formula; case; method; remark; energy of substitutional F relative to the lowest-energy F configuration there [eV]; energy of the F_Ir–V_Ir pair relative to the most stable F state there [eV]; energy of the F interstitial relative to the lowest-energy F configuration there [eV]
F diffusion along the coherent interface of Ir(111) with Ru(0001); coincidence lattice with 1:1 surface cells, θ = 0°, ε(Ru) = 0.5%, 0.5%; RPBE; "the same calculation in r2SCAN missed its lab check; an idealized interface"; 0.00; 0.50; 2.02